Computed values

We ran HSE on orthorhombic Mn2Au3 (#69) and found that its density of electronic states g(E) within roughly 0.4 eV on either side of the Fermi level is 0.270 states/eV per atom and its maximum site-projected spin moment is 4.447 μ_B.